Computed values

Bi3Na2RbTe3S3 (C2/m, #12) | r2SCAN+rVV10 | V/N: 31.8 Å3/atom
SnGe20Si11 (I-42m, #121) | r²SCAN | elastic shear modulus: 59 GPa | tensile modulus: 142 GPa
Ag3Ti4S8 (R3m) | HSE06 | calculated min. direct gap: 1.05 eV
Y4N2Te3 (Pnma, #62) | r²SCAN | formation energy per atom: -1.80 eV per atom
LiNd3CuHf(SO4)4(TeO3)4 (P1) | r2SCAN+U | elastic shear modulus: 24 GPa | tensile modulus: 61 GPa
GaAl2RhO6 (R3) | HSE06 | net magnetization: 0.00 μ_B/atom
WAlBiO6 (P2_1/c, #14) | r²SCAN | elastic shear modulus: 64 GPa | tensile modulus: 165 GPa
RbAsN2 (Cmce, #64) | HSE06 | calculated bandgap energy: 3.30 eV
IrW (P2/m, #10) | PBEsol | crystal density: 21.07 g cm⁻³ | decomposition energy (negative if stable): 138 meV atom⁻¹ | DOS at the Fermi level: 0.59 per eV per atom
LiAg3Se2 (P21) | r2SCAN+rVV10 | formation energy per atom: -0.41 eV per atom
Na2Ca6Mn8Si15H3O42(BO3) (P1), (110) surface | r2SCAN+U (remark: may be polar) | surface formation energy: 0.88 J/m²
BeSi34B2C36 (Cm) | r²SCAN | elastic shear modulus: 200 GPa | tensile modulus: 463 GPa